First-principles data

Ni4Co4Ti (space group I4/mmm, #139) by DFT-r2SCAN (remark: doubtful: it includes the strain energy of another functional's geometry) -> enthalpy of mixing ΔH_mix from the I4/mmm end members TiNi8 and TiCo8 23.46 meV/atom
SnIn2Cu6Pd6 (space group C2/m, #12) by PET-MAD-S 1.6 (machine-learned potential) -> bulk modulus B 123 GPa
MgMnIn4Se8 (space group R3m) by DFT-r2SCAN (remark: not the ground state) -> density of states N(E) averaged over approximately EF ± 0.4 eV 0.099 states/eV per atom, spin polarisation near the Fermi level 93.17 %, largest single-site spin moment (m_max) 4.502 Bohr magnetons
Ti3GeN2 (space group P63/mmc, #194), V_Ge[0] center, 48-atom host supercell, chemical potentials taken from the elemental phases by PET-OMAD-S (machine-learned potential) -> formation enthalpy 2.1 eV
FeIr5In4 (space group P4/mmm) by DFT-PBEsol -> unit-cell parameter a 3.010 angstrom, lattice parameter c 17.51 angstrom, mass per unit volume 15.45 g/cm3, average distance from each atom to its closest neighbor 2.730 angstrom, separation of the closest pair of atoms 2.580 angstrom
SnAgLu (space group P63mc, #186) by r2SCAN+SOC (remark: doubtful: it includes the strain energy of another functional's geometry) -> formation energy from the elements -0.6 eV/atom
Sn2OF5 (space group C2/m, #12), Br_O center, on 1 of 4 sublattice sites by DFT-HSE06 -> calculated max. energy gap near EF 2.589 eV, calculated energy gap between occupied and unoccupied states 0.000 eV
Ruddlesden–Popper Ti2Sr3O7, Se_O center (site 1 of 3), on 1 of 28 sublattice sites by DFT-HSE06 -> unit-cell parameter a 3.907 angstrom, lattice parameter c 20.94 angstrom, mean distance between the dopant and its 2 nearest neighbours 2.410 angstrom, per-atom volume change ΔV/V0 3.970 %
Fe7GaAl4 (space group P-3m1) by PBEsol+SOC -> density of states N(E) averaged over approximately EF ± 0.4 eV 0.828 states/eV per atom, largest single-site spin moment (m_max) 2.147 Bohr magnetons, maximum on-site orbital magnetic moment (absolute value) 0.050 Bohr magnetons
Al5Fe2Ti (space group I4/mmm, #139), (100) face, 7.8-Å-thick slab by DFT-PBEsol -> work function φ 4.5 eV
IrRuMnGe (space group F-43m, #216), (110) face, 8.5-Å-thick slab by PET-OMat-S (machine-learned potential) -> surface energy σ 1.5 J/m2
L10 PtV by DFT (LDA) -> density of states N(E) averaged over approximately EF ± 0.4 eV 0.798 states/eV per atom
SnAg3 (space group P63/mmc, #194), N_i[0] center, 24-atom supercell by DFT-r2SCAN -> largest host-atom relaxation distance 0.218 angstrom
Pt3ZrS2Se6 (space group P3m1, #156), Li_i[0] center, 36-atom host supercell, chemical potentials taken from the elemental phases by MS1 (remark: doubtful: it includes the strain energy of another functional's geometry) -> formation enthalpy -1.4 eV
NiCo2Ta, (0001) film, film thickness ~12 Å, plane indexed on the ordered lattice, Ir replacing the outermost Co atoms by DFT-r2SCAN -> magnetization M 0.2 μ_B/atom
Sr2Pd4Zn5 (space group Fmmm), Mg substituting for Zn (site 3 of 3), 1 in 15 by r2SCAN+rVV10 -> density of states N(E) averaged over approximately EF ± 0.4 eV 0.342 states/eV per atom